Calculated properties

When the (110) face of CsCl-type AlY (film 10.1 angstroms in thickness) is calculated with HSEsol (remark: doubtful: it includes the strain energy of another functional's geometry), the surface energy is 1.25 J/m². We ran DFT (PBEsol) on F6Fr2NaTl (space group Fm-3m) and found that its elastic constant C44 is 18.99 GPa and its Poisson's ratio (Hill average) is 0.283. When the (0001) face of Cu2Ni2Ru (space group R-3m) (film 10.2 angstroms in thickness) is calculated with r2SCAN meta-GGA, the mean distance to the nearest neighbour is 2.485 Å, the distance between the film's outermost nuclei is 8.080 Å and the shortest distance between two atoms is 2.472 Å. We ran HSE06 hybrid DFT on O at the N position (next to 4 Cr, 1 Mo and 1 Ta) in CrMo2N2Ta (space group P4mm) (1 out of 8) (remark: doubtful) and found that its net spin moment of the cell is 9.891 μB and its largest spin moment on one atom is 3.017 μB. We ran r2SCAN meta-GGA on the (110) face of BiIn2O5 (space group C2/c) (film 10.0 angstroms in thickness) (remark: doubtful: the cells may differ in a second way, such as a distortion that only some of them made, so their differences needn't come from the stated change) and found that its electron affinity is 5.35 eV. We ran DFT (PBEsol) on the (100) face of AuSbSn3 (space group P2_1/c) (film 9.6 angstroms in thickness) and found that its surface energy is 0.35 J/m². When the (10-10) face of CuMgP (space group P6_3mc) (film 13.7 angstroms in thickness) is calculated with r2SCAN meta-GGA, the theoretical band gap is 0.00 eV. We ran r2SCAN meta-GGA on a neutral Na interstitial in Na2LiIrCl6 (space group R3) (40-atom cell) and found that its largest shift of a host atom is 0.181 Å.